DFT results

reaction Mo((CH3)3CN)2(N(CH3)2)2* → Mo((CH3)3CN)2(CH3NCH2)(N(CH3)2)* + H* on Mo(321) precovered with 3.0 N(CH3)2 per nm², supercell area of 1.67 nm² / harmonic transition-state theory on optB88-vdW//rev-vdW-DF2 (remark: the same calculation in rev-vdW-DF2 missed its lab check on clean surfaces' barriers; the program warned about an electronic state; an adsorbed state may be short-lived; may be too fast, as any rise to the separated fragments isn't counted; further bonds break past the saddle) / log10 of the forward rate constant in s⁻¹ (200 °C) -6.9 / log10 of the forward rate constant in s⁻¹ (300 °C) -4.7 / log10 of the forward rate constant in s⁻¹ (400 °C) -3.1
reaction Cu(C2H5)* → Cu* + C2H5* on Al/Cu-terminated η2-CuAl(001) (axes b < c < a) / RPBE//rev-vdW-DF2 (remark: this method puts whole depositions too far uphill) / reaction energy (each species adsorbed separately) 0.00 eV
amorphous In-Ga-Zn-O (In:Ga:Zn = 5:1:3), O atom (bonded to 1 In, 1 Ga and 2 Zn; 3.16 Å from the defect) at an O vacancy holding one H (charge -1; as H on metal; the missing O was bonded to 2 In and 2 Zn; nearest metals Zn at 1.7 Å, Zn at 2.0 Å, In at 2.3 Å, In at 2.4 Å and Ga at 3.5 Å) / HSE06 on r2SCAN geometries (remark: such values missed their lab check; a learned potential made the glass; it may ionize in a larger cell; metals trap two of the electrons, and in HSE06 such forms are almost never as stable as charge +1) / quadrupole coupling C_Q of ¹⁷O -3.67 MHz
gas-phase metathesis reaction Cu(C5H7O2)2 + SiH₂I₂ ⟶ Cu(C5H7O2)I + SiH₂IOC(CH₃)(CHC(CH₃)(O)), acac: acetylacetonate / ωB97M-V//ωB97X-D3(BJ) / Eckart tunneling factor at the highest transition state (100 °C) 1 / Eckart tunneling factor at the highest transition state (200 °C) 1 / Eckart tunneling factor at the highest transition state (300 °C) 1 / Eckart tunneling factor at the highest transition state (400 °C) 1
tetragonal rutile SnO₂, S_O, total magnetic moment 1 μB for q = +1 and 0 μB for q = 0 / r2SCAN meta-GGA (remark: one charge is never the lowest (negative U); from an extrapolated curve; such values missed their lab check) / relaxation energy (charge +1, from the geometry of charge 0) 0.66 eV / Huang Rhys factor (charge +1, from the geometry of charge 0) 21
monoclinic HfO₂, N_O-Y_Hf pair, charge +3, spin 1/2, on the O site with 3 Hf at a mean 2.08 Å, about C1 symmetry, nucleus: Y with 6 O at 2.11 to 2.30 Å and 1 N at 2.95 Å, part of the defect, 2.95 Å from the atom with the most spin / HSE06 hybrid DFT / net spin on the atom (in its Voronoi cell) -0.001 electrons / net p spin on the atom (in its PAW sphere) -0.001 electrons / net d spin on the atom (in its PAW sphere) -0.001 electrons
α-Ge, Pt_Ge, at the measured lattice, charge +1, spin 1/2, about C3v symmetry, nucleus: Ge with 4 Ge at 2.45 Å, 7.97 Å from the atom with the most spin, mean of 3 alike / HSE06 hybrid DFT (remark: sensitive to the k-mesh) / net spin on the atom (in its Voronoi cell) 0.012 electrons / net s spin on the atom (in its PAW sphere) 0.002 electrons / net p spin on the atom (in its PAW sphere) 0.005 electrons
IrCl₃ adsorbed on NH-precovered Ir(111) with 7.8 NH per nm², supercell area of 1.03 nm² / r2SCAN+rVV10//rev-vdW-DF2 (remark: the same calculation in rev-vdW-DF2 missed its lab check on clean surfaces; the layer rearranges into a higher form than its reference, and a lower one may exist; an adsorbed state may be short-lived; the layer has a lower arrangement that the search missed) / adsorption energy (negative if bound) -4.50 eV
(V_N + F) near the interface of polar-oriented Al₀.₂₅Ga₀.₇₅N with overlying Si₃N₄, 1.2 Å on the a-Si₃N₄ side of interface 1, Al₀.₂₅Ga₀.₇₅N(0001) metal face / r2SCAN meta-GGA (remark: one site in one model; the same calculation in HSE06 missed its lab check) / transition level above valence band of Al0.25Ga0.75N (+2/0) 1.90 eV
rutile TiO₂, Ru_Ti, charge +3, spin 1/2, about Cs symmetry, nucleus: O with 1 Ru at 1.84 Å and 2 Ti at 2.11 to 2.14 Å, 1.84 Å from the atom with the most spin, mean of 4 alike / r2SCAN on HSE06 geometries (remark: in a test radical the isotropic part was over 25% off the all-electron value) / isotropic ¹⁷O hyperfine coupling a -6.51 MHz / axial ¹⁷O hyperfine coupling b (A∥ = a + 2b) -15.5 MHz
P-for-Ni substitution at the coincidence interface of Ta-terminated TaN(0001) (WC structure type) on Pnma NiSi(010), one impurity atom per 1.42 nm², near-coincidence match of 5:19 surface cells, in-plane rotation 7.4°, misfit accommodated by straining TaN 3.5% and -3% / RPBE (remark: the same calculation in r2SCAN missed its lab check; an idealized interface, with no sites tried inside the TaN; the conductor would break within itself first) / Rice-Wang change in the work of separation per solute atom (negative if embrittling) (solute on the NiSi fracture surface) -1.37 eV
HF on the (101) face of Al/Cu-terminated θ-CuAl₂ / r2SCAN+rVV10//rev-vdW-DF2 (remark: the same calculation in rev-vdW-DF2 missed its lab check) / adsorption energy (negative if bound) -0.27 eV
cubic boron nitride, Zn replacing B, net charge: +1, number of unpaired electrons: 2 / PBEsol (partly with r2SCAN force constants) + T-matrix (remark: not checked against measurements; the defect's scattering is probably a little low; a charged defect's resonance can depend on the cell's size; leaves out scattering by the defect's spin or reorientation; rough, as its spin state depends on the k-points) / lowest resonant phonon-scattering frequency (sharp or broad, from the scattering phase shifts) 6.3 THz
In-Ga-O in the amorphous phase (In:Ga at. ratio 1:1), O atom (bonded to 3 In; 3.83 Å from the defect) at interstitial H (charge -1; as H on metal; nearest metals Ga at 1.6 Å, In at 2.0 Å, Ga at 2.7 Å, In at 2.7 Å and Ga at 3.3 Å) / r2SCAN meta-GGA (remark: such values missed their lab check; a learned potential made the glass; usually not the lowest form at this charge) / quadrupole coupling C_Q of ¹⁷O 4.37 MHz / field-gradient asymmetry η 0.53
wurtzite AlN, Ga_Al-Nᵢ pair, charge +2, spin 1/2, about C1 symmetry, nucleus: Al with 4 N at 1.83 to 2.00 Å, 2.48 Å from the atom with the most spin / HSE06 hybrid DFT / quadrupole coupling eQVzz/h of ²⁷Al 21.6 MHz / field-gradient asymmetry η 0.02 / net spin on the atom (in its Voronoi cell) 0.020 electrons / net s spin on the atom (in its PAW sphere) 0.003 electrons / net p spin on the atom (in its PAW sphere) 0.008 electrons / net d spin on the atom (in its PAW sphere) 0.006 electrons
amorphous In-Ga oxide (In:Ga = 1:2), O atom (neighbours Ga at 1.85 Å (which has 4 O), Ga at 1.90 Å (5 O), In at 2.13 Å (6 O)), defect-free, quenched sample 6, 1 eV broadening, energy scale calibrated to ZnO's measured peak / r2SCAN with a full core hole (remark: not checked against measurements; a learned potential made the glass) / peak cross-section of the O K-edge absorption (1st of 3 peaks) 1.42 Mb / peak cross-section of the O K-edge absorption (2nd of 3 peaks) 0.82 Mb / peak cross-section of the O K-edge absorption (3rd of 3 peaks) 0.61 Mb
amorphous In-Ga-Zn-O (In:Ga:Zn = 2:3:1), H atom (neighbours Zn at 1.70 Å (which has 3 O), In at 1.91 Å (3 O); nearest O at 2.44 and 2.51 Å) at an O vacancy holding one H (charge -1; as H on metal; the missing O was bonded to 2 In, 1 Ga and 1 Zn; nearest metals In at 1.7 Å, Zn at 2.2 Å, Ga at 2.3 Å, In at 3.1 Å and Ga at 3.4 Å) / r2SCAN meta-GGA (remark: such values missed their lab check, which had only other elements; a learned potential made the glass; it may ionize in a larger cell; metals trap two of the electrons, and in HSE06 such forms are almost never as stable as charge +1; the sign means little, as η is near 1) / quadrupole coupling C_Q of ²H -0.036 MHz / field-gradient asymmetry η 1
cubic Y₂O₃, Cu_Y, charge -1, spin 1/2, on the Y site with 6 O at a mean 2.28 Å, about C1 symmetry, nucleus: O with 1 Cu at 2.07 Å and 3 Y at 2.28 to 2.37 Å, 2.07 Å from the atom with the most spin, mean of 2 alike / HSE06 hybrid DFT / principal ¹⁷O hyperfine value (smallest in size) -21.5 MHz / principal ¹⁷O hyperfine value (middle in size) -21.5 MHz / principal ¹⁷O hyperfine value (largest in size) -55.6 MHz / core-polarization part of the isotropic ¹⁷O hyperfine coupling 8.74 MHz
freestanding (101)-oriented tetragonal Hf₀.₅Zr₀.₅O₂ (P42/nmc) thin film with a thickness of 6 cation layers, indexing cell 3.6 × 3.6 × 5.2 Å, Hf–Zr alternating-plane order, bare faces, 1 Zn-for-Hf and 1 O vacancy per 45 Å² cell, dopants in the second cation layer from the surface / LDA on r2SCAN+rVV10 geometries (remark: the same calculation in r2SCAN+rVV10 missed its lab check; the doped film is only metastable; the doped film is only metastable with the dopants in the middle; includes a rearrangement of a face with the dopants in the middle) / segregation energy from the film's middle (negative if favorable) -1.013 eV per Zn
InGaZnO₄ (P2/m, #10), Ga_Zn-V_In pair, ordered-cation cell, In site, coordination number 6 (O), d_avg = 2.19 Å, M = 1 μB (q = -1), M = 0 μB (q = -2) / HISS (remark: such values missed their lab check) / relaxation energy (charge -1, from the geometry of charge -2) 1.27 eV / Huang Rhys factor (charge -1, from the geometry of charge -2) 40 / effective phonon energy (charge -1, along the -1/-2 configuration coordinate) 28 meV / relaxation energy (charge -2, from the geometry of charge -1) 1.38 eV / Huang Rhys factor (charge -2, from the geometry of charge -1) 37 / effective phonon energy (charge -2, along the -1/-2 configuration coordinate) 33 meV
a regular Si atom (as a self-trapping site) near the interface of HfO2/SiO2 on Si0.75Ge0.25(001) strained to Si, 2.4 Å into the amorphous SiO2 from interface 1, the upper (001) face of Si0.75Ge0.25 against SiO2, at a site bonded to 4 O / r2SCAN meta-GGA (remark: one site in one model; shallow levels aren't counted) / stable charge across the gap of Si0.75Ge0.25 0.00 e
GaSb (F-43m, #216), under (110)[001] shear, all other stress components relaxed / r2SCAN meta-GGA / shear modulus (at small strain) 43 GPa
α-GeSe (Pnma), Nb on Ge's site / r2SCAN+rVV10 (remark: the spin is unsure) / local moment on the Nb atom (charge +1, in its PAW sphere) 1.35 μB / local moment on the Nb atom (charge 0, in its PAW sphere) 1.75 μB / local moment on the Nb atom (charge -1, in its PAW sphere) 1.32 μB / local moment on the Nb atom (charge -2, in its PAW sphere) 0.66 μB
ZrN (Fm-3m, #225), free-standing (111) slab, 3.04 nm thick,, atomic layers: 23, termination: Zr on both faces / r2SCAN meta-GGA (remark: this method missed its lab check on elements' work functions; magnetic here, unlike the bulk, perhaps spuriously) / work function 4.28 eV
W(110) with an adatom, reaction W(CO)2* + CO(g) → W(CO)3* at the added W atom (originally bonded to 4 W), 1.77 nm² cell / rev-vdW-DF2//r2SCAN+rVV10 (remark: not checked against measurements; a state may be metastable) / reaction energy of the ligand's uptake -2.24 eV
monoclinic ZrO₂ (P2₁/c, #14), Te_O, charge -1, spin 1/2, on the O site with 3 Zr at a mean 2.09 Å, about C1 symmetry, nucleus: O with 4 Zr at 2.14 to 2.23 Å, 2.14 Å from the atom with the most spin / r2SCAN on HSE06 geometries / quadrupole coupling eQVzz/h of ¹⁷O -0.96 MHz / net spin on the atom (in its Voronoi cell) 0.036 electrons
wurtzite BeO (P63mc), Li on Be's site, net spin 2 μB at charge +1 and 1 μB at charge 0 / HISS (remark: from an extrapolated curve; such barriers missed their lab check, and real ones can be far lower) / Marcus capture barrier (hole capture at charge 0) 0.13 eV
Si dangling bond (backed by two C and one N) with added SH near the interface of nitrided SiO2 on 4H-SiC(11-20), interface 1, depth 0.7 Å on the 4H-SiC side / r2SCAN meta-GGA (remark: one site in one model; the site was built around H, so may be tight; a lower structure may be missing; its depth differs with its charge; not checked against measurements) / binding energy (positive if bound) relative to a free SH radical (charge 0 before and after) 3.39 eV / binding energy (positive if bound) relative to a free SH radical (Fermi level at the VBM of 4H-SiC) 2.48 eV / binding energy (positive if bound) relative to a free SH radical (Fermi level at mid-gap of 4H-SiC) 3.39 eV / binding energy (positive if bound) relative to a free SH radical (Fermi level at the CBM of 4H-SiC) 3.15 eV
an adatom of Cr on free-standing monolayer InSe / HSE06 hybrid DFT (remark: such sites, shapes and spins missed their lab check) / net spin moment (charge +2) 4 μB / distance from the Cr atom to its nearest neighbour, Se (charge +2) 2.48 Å / height of the Cr atom above the sheet's outer atomic plane (charge +2) 1.08 Å / Bader charge of the Cr atom (charge +2) 1.14 e / net spin moment (charge +1) 5 μB / distance from the Cr atom to its nearest neighbour, Se (charge +1) 2.66 Å
freestanding 2H-phase WS₂ monolayer with one W atom replaced by Ta under 2% in-plane biaxial compression / r2SCAN+rVV10 (remark: depends on the cell's size; a lower bound, as the guest's own compounds aren't counted; not checked against measurements) / formation energy when neutral (W-rich, with Ta from bcc Ta) -0.38 eV / formation energy when neutral (S-rich, with Ta from bcc Ta) -2.89 eV
gas-phase oxidative addition Rh(C2H4)Cp + Cl2 → Rh(C2H4)CpCl2 / PBE0-D3(BJ)//ωB97X-D3(BJ) (remark: the same calculation in ωB97M-V missed its lab check on transition metals' reaction enthalpies) / reaction enthalpy at 298 K -308.9 kJ/mol
post-reaction complex of the ligand exchange Ta(CH₃)₄Cl + Al(CH₃)₃ → Ta(CH₃)₅ + Al(CH₃)₂Cl in the gas phase, singlet spin state / ωB97X-D3(BJ) / entropy at 298 K and 1 bar relative to the separated reactants -215.8 J/(mol K) / total Hirshfeld charge on the first reactant's atoms 0.07 e